Q: What does CCSD(T)//PBE0-D3(BJ) give for the gas-phase reaction AlMe3(PH3) → AlMe3 + PH3?
A: The BDE_298 is 40.1 kJ/mol.

Task: estimate the ωB97M-V/C-PCM//B3LYP-D4 result for the aqueous cleavage of the Si-Si bond of Si(OH)3-SiH3 (a cluster model of silicon) by F⁻ (no further explicit waters, etchant at 1 mol/L, associative path) (remark: this method missed its lab check; the change with temperature is unreliable; with so few waters the separated reactants lie too high, so the etchant seems too reactive).
Answer: log10 k (Eyring, per bond, k in s⁻¹, 80 °C, 1 M etchant) 10.0